With r2SCAN, we obtain for In6Ga6As2PSb9 (space group P1) an energy of mixing from In2Ga2AsSb3 and In2Ga2PSb3 in the Cm structure of 0.227 meV/atom.